According to rev-vdW-DF2, CH2OH coadsorbed with EtCp on Mo(110) (EtCp preadsorbed at 2.3 nm⁻²) (1.75 nm² of surface per periodic cell) (remark: this method missed its lab check on clean surfaces; the clean surface's cell may differ in width) has a change in adsorption energy from the clean surface (positive if weaker) of 0.33 eV.
At the RPBE//rev-vdW-DF2 level, HCOOH_ad on the ruthenium (0001) facet already bearing Cp ligands at a surface density of 1.3 nm⁻² (1.59 nm² of surface per periodic cell) (remark: the same calculation in rev-vdW-DF2 missed its lab check on clean surfaces; the clean surface's cell may differ in width) shows a change in adsorption energy from the clean surface (positive if weaker) of 0.11 eV.
According to RPBE//rev-vdW-DF2, CH2 on Rh(111) in the presence of preadsorbed acac (1.9 ligands/nm²) (1.57 nm² cell, acac: acetylacetonate) (remark: the same calculation in rev-vdW-DF2 missed its lab check on clean surfaces; the clean surface's cell may differ in width) has a change in adsorption energy from the clean surface (positive if weaker) of 0.36 eV.
According to optB88-vdW//rev-vdW-DF2, Ir(CH3NC(CH3)NCH2)(CO)2 adsorbed on Ir(111) precovered with 6.2 CN per nm² (1.61 nm² of surface per periodic cell) (remark: the same calculation in rev-vdW-DF2 missed its lab check on clean surfaces; the layer rearranges into a higher form than its reference, and a lower one may exist; the search may have missed a lower arrangement of the layer; it binds differently on the clean surface) has a change in adsorption energy from the clean surface (positive if weaker) of 0.21 eV.